Simulation summary

## amorphous InGaZnO4 of low density (5.53 g/cm³), Zn atom (neighbours O at 1.89, 1.94, 2.02 and 2.06 Å; nearest metal In at 3.06 Å), defect-free, quenched sample 4
DFT (r2SCAN) results
remark: not checked against measurements; a learned potential made the glass
initial-state chemical shift of the Zn 1s binding energy from its mean in the defect-free film: 0.03 eV